Q: What does r2SCAN meta-GGA give for Sc2Hf2N3 in #2?
A: The density of states N(E) averaged over approximately E_F ± 0.4 eV is 0.309 states/eV per atom.

Task: estimate the SOGGA result for Ga on the B site (Ga_B) in YRh3B2 in #191 (1 in 12).
Answer: density of states N(E) averaged over approximately E_F ± 0.4 eV 0.384 states/eV per atom

Task: estimate the HSE06 hybrid DFT result for Sn on the In site (Sn_In) in Sr8MgIn2 in #71 (1 in 6).
Answer: density of states N(E) averaged over approximately E_F ± 0.4 eV 0.662 states/eV per atom

Task: estimate the r2SCAN meta-GGA result for a neutral Ta-on-Mn antisite in Ta3Mn in Pm-3n (32-atom cell).
Answer: density of states N(E) averaged over approximately E_F ± 0.4 eV 0.982 states/eV per atom

Task: estimate the r²SCAN-L result for YRh2Zn3 in #191.
Answer: density of states N(E) averaged over approximately E_F ± 0.4 eV 0.614 states/eV per atom

Q: What does GGA-PBEsol give for Pt substituting for Ti in Ti2AlC MAX phase in P63/mmc (25% Pt)?
A: The density of states N(E) averaged over approximately E_F ± 0.4 eV is 0.520 states/eV per atom.

Task: estimate the AM05 result for C on the Si site (C_Si) in HfWSi in #62 (1 in 8).
Answer: density of states N(E) averaged over approximately E_F ± 0.4 eV 0.411 states/eV per atom

Q: What does GGA-PBEsol give for Y2CoNiO6 in R-3 (remark: doubtful: the moment doesn't fit the electron count, so bands are partly filled on this k-mesh)?
A: The density of states N(E) averaged over approximately E_F ± 0.4 eV is 0.569 states/eV per atom, the spin polarisation near the Fermi level is -13.56 % and the max. atomic spin moment m_s is 0.594 μ_B.